orthorhombic TlBr$_2$ (No. 52) by r2SCAN+rVV10 => shear modulus 5.6 GPa, Young's modulus 15.1 GPa, Poisson ratio 0.34, density 5.73 g/cm³, hydrostatic bulk modulus 15.8 GPa, universal anisotropy index 0.43
triclinic titanium trichloride (No. 2) by r2SCAN+U+rVV10 => computed band gap 1.68 eV
orthorhombic IrCo$_2$ (No. 71) by r2SCAN => bulk modulus 228 GPa
tetragonal Sc$_5$SbTe$_4$ (No. 87) by r2SCAN+rVV10 => nearest neighbours (Sc–Sb) 2.85 Å, nearest neighbours (Sc–Te) 2.93 Å
YRhBN (P4/nmm) by r2SCAN => field gradient Vzz (Y) -11.9 ×10²¹ V/m², field gradient's asymmetry (Y) 0.00, field gradient Vzz (Rh) 17.7 ×10²¹ V/m², field gradient's asymmetry (Rh) 0.00, field gradient Vzz (B) -1.15 ×10²¹ V/m², field gradient's asymmetry (B) 0.00
monoclinic Al$_4$Sc$_2$Sr$_6$O$_{15}$ (No. 5) by r2SCAN => bulk modulus 116 GPa
hexagonal Sc$_4$GaC$_2$Bi (No. 187) by r2SCAN => mean Bader charge (Sc) 1.65 e, mean Bader charge (Ga) -1.23 e, mean Bader charge (C) -2.24 e, mean Bader charge (Bi) -0.89 e
orthorhombic RhPtSr$_2$N$_2$ (No. 47) by r2SCAN => plasma frequency 5.02 eV, rms Fermi velocity 7.78 ×10⁵ m/s, resistivity times mean free path 15.4 ×10⁻¹⁶ Ω m², lowest plasma frequency 1.13 eV, highest plasma frequency 6.11 eV, resistivity times mean free path along best axis 10.4 ×10⁻¹⁶ Ω m²
trigonal InSiSe$_3$ (No. 162) by r2SCAN+rVV10 => mean Bader basin volume (In) 17.2 Å³, mean Bader basin volume (Si) 10.4 Å³, mean Bader basin volume (Se) 32.4 Å³
monoclinic NiRb$_2$Cl$_7$ (No. 15) by r2SCAN+U+rVV10 => other spins edge below the valence band top 0.05 eV, other spins edge above the conduction band bottom 1.47 eV
tetragonal RhNi$_2$Zr (No. 123) by r2SCAN => interband ε2 (0.5 eV) 17, interband ε2 (0.75 eV) 21, interband ε2 (1 eV) 21, interband ε2 (1.25 eV) 20, interband ε2 (1.5 eV) 20, interband ε2 (2 eV) 36
C13H17BrO3 (P21) by r2SCAN+rVV10 (remark: elastically unstable) => elastic constant (C46) 2.5 GPa